Simulation summary

Task: estimate the r²SCAN result for Li migration by the interstitial mechanism in zinc-blende InP (F-43m) (path: the lowest for long-range travel, charge +1) (remark: this method missed its lab check).
Answer: lowest principal value of the elastic dipole difference, saddle point minus orientation-averaged ground state (positive = expansive) -0.6 eV, second-largest eigenvalue of the migration dipole tensor P_sad − ⟨P_gs⟩, ground state averaged over its orientations, positive sign for dilation 1.2 eV and maximum eigenvalue of the elastic dipole difference P_saddle − ⟨P_gs⟩, with ⟨ ⟩ the average over orientations (positive = expansive) 1.2 eV

Task: estimate the r²SCAN ΔSCF on r²SCAN+rVV10 geometries result for an O atom (in C5O5W; bonded to C, and to 2 W of the surface) of the adsorbed product of the step W(CO)6 → W(CO)5* + CO* on adsorbate-free W (110) facet (coverage 0.88 × 10¹⁴ cm⁻²) (remark: its lab check passed, but had no case like this; the product may have lower forms).
Answer: Fermi-referenced O 1s XPS binding energy calibrated to a single measured peak 531.34 eV